- amorphous In-Ga-O with In:Ga = 1:5, Ga atom (bonded to 4 O; 3.95 Å from the defect) at an O vacancy (charge +2; the missing O was bonded to 3 Ga; nearest metals Ga at 2.0 Å, Ga at 2.0 Å, Ga at 2.3 Å, Ga at 2.8 Å and Ga at 3.0 Å): HSE06 on r²SCAN geometries (remark: such values missed their lab check; a learned potential made the glass) quadrupole coupling C_Q of ⁷¹Ga 16.1 MHz